First-principles data

- aqueous complexation reaction [Au(H2O)2]⁺ + Br⁻ = [AuBr(H2O)]⁰ + H2O: r2SCAN-D4/SMD//B3LYP-D4 with no outer waters (remark: the same calculation in ωB97M-V/SMD missed its lab check; the method's mean absolute error on like measurements is 10.1 log units) log10 of the stability constant at 25 °C 19.6